r²SCAN run on NiPt (P-6m2, #187) finished: calculated band gap with SOC = 0.00 eV; vs experiment: Pt0.5Ni0.5 (alloy, disordered fcc, Fm-3m): band gap 0 eV (a metal, no gap)
r2SCAN+rVV10 run on Sc5Sb4Te (Immm, #71) finished: bare intraband plasma frequency ħω_p = 3.09 eV, minimum principal-axis bare plasma energy ħω_p,min = 2.90 eV, lowest plasmon energy = 15.94 eV, opaque-surface solar absorptance α_sol = 58 %, daylight transmittance of a 10 nm film = 30 %, hyperbolic bandwidth = 0.00 eV
r²SCAN run on W3Mo4Cr (P4/mmm, #123) finished: mean Bader effective charge QB of W = -0.09 e, mean Bader effective charge QB of Mo = 0.01 e, mean Bader effective charge QB of Cr = 0.24 e
r²SCAN run on SrAuAl2 (Cmcm, #63) finished: elastic stiffness C44 = 31.4 GPa, elastic stiffness C55 = 60.3 GPa, elastic stiffness C66 = 27.8 GPa